DFT results

- Ba6La2Fe4O15 (space group Cc), interstitial Mg: r²SCAN+U (remark: with the framework broken) single-atom magnesium binding energy in the host -0.10 eV
- GeMo4S8 (space group F-43m), V_Mo⁰ center, under molybdenum-rich conditions: r²SCAN+rVV10 ΔEf 2.40 eV